According to r2SCAN meta-GGA, MgCdHgTe3 [#8] has a formation energy from the elements of -0.60 eV per atom.